monoclinic Zn3Mo2O9(001) covered by tetragonal Cu2ZnGeS4(001) | r2SCAN+rVV10 with HSE06 band edges | valence-band edge of Cu2ZnGeS4 above that of Zn3Mo2O9 2.59 eV | conduction-band edge of Cu2ZnGeS4 above that of Zn3Mo2O9 -0.149 eV